Calculated properties

With r2SCAN meta-GGA, we obtain for orthorhombic CaZn2AlSi (Imm2) an energy of formation of -0.37 eV per atom.
Calculations on orthorhombic TiPd2Pt (Cmcm) with r2SCAN meta-GGA yield an energy of formation of -0.76 eV per atom.
Calculations on orthorhombic Mg6InGa5 (Immm) with r2SCAN meta-GGA yield an energy of formation of -0.12 eV per atom.
Calculations on BaSr6Ca6 (P6/mmm) with r2SCAN meta-GGA yield an energy of formation of 0.06 eV per atom.
Calculations on monoclinic RbRhPuS3 (P21/m) with r²SCAN+rVV10 yield an energy of formation of -1.38 eV per atom.
With r2SCAN meta-GGA, we obtain for tetragonal Sc2ZrSnC (P4/mmm) an energy of formation of -0.81 eV per atom.
With r2SCAN meta-GGA, we obtain for tetragonal Ti2Pd9Pt (P4/mmm) an energy of formation of -0.47 eV per atom.
With r2SCAN meta-GGA, we obtain for monoclinic Li6Nd(BO3)3 (P21/c) an energy of formation of -2.64 eV per atom.
Calculations on RbSc5Se8 (C2/m) with r²SCAN+rVV10 yield an energy of formation of -1.96 eV per atom.
With r²SCAN+U, we obtain for monoclinic Li6FeV(CO3)2(PO4)2 (Pm) an energy of formation of -2.25 eV per atom.
Calculations on rhombohedral CaFeTi(PO4)3 (R3c) with r²SCAN+U yield an energy of formation of -2.74 eV per atom.
With r²SCAN+U, we obtain for tetragonal Mg30SnVO32 (P4/mmm) an energy of formation of -2.90 eV per atom.
Calculations on rhombohedral Ca4PtAgAu2 (R-3m) with r2SCAN meta-GGA yield an energy of formation of -0.72 eV per atom.
With r2SCAN meta-GGA, we obtain for monoclinic Cu3Au2Be2 (C2/m) an energy of formation of -0.10 eV per atom.
Calculations on monoclinic RbTlAgI3 (P21/m) with r²SCAN+rVV10 yield an energy of formation of -0.87 eV per atom.
With r2SCAN meta-GGA, we obtain for Zn2MnPN4 (I-42m) an energy of formation of -0.51 eV per atom.
With r2SCAN meta-GGA, we obtain for monoclinic MoNi2Pt2 (C2/m) an energy of formation of -0.20 eV per atom.
With r2SCAN meta-GGA, we obtain for monoclinic Ta4V2Ga3C3 (C2/c) an energy of formation of -0.57 eV per atom.
Calculations on Sr6N3I2Cl (P-3m1) with r²SCAN+rVV10 yield an energy of formation of -1.48 eV per atom.
With r2SCAN meta-GGA, we obtain for Ba2PtF6 (Cmce) an energy of formation of -3.21 eV per atom.
Calculations on triclinic NiRu4Ir7 (P-1) with r2SCAN meta-GGA yield an energy of formation of -0.01 eV per atom.
With r2SCAN meta-GGA, we obtain for tetragonal Sc5Si2As (I4/mcm) an energy of formation of -0.89 eV per atom.
With r2SCAN meta-GGA, we obtain for monoclinic Y4PtSe2S (P2/m) an energy of formation of -1.92 eV per atom.
With r²SCAN+rVV10, we obtain for triclinic C26H10F2N4Se2 (P-1) an energy of formation of 0.11 eV per atom.